Computed values

compound & functional & remark & result \\
\hline
C2/c LuNbO4(22-1) on Fm-3m HfO2(111) & r2SCAN+rVV10 with HSE06 band edges & - & valence offset (film less substrate) -0.472 eV; conduction offset (film less substrate) -0.701 eV \\
MoSi2-type TaNi₂ (001) on monoclinic Al₂O₃ (100), coincidence cell 2 & r2SCAN+rVV10 with HSE06 band edges & this method failed a lab check: a barrier's change between two metals on one substrate & electron barrier 2.13 eV; hole barrier 4.50 eV \\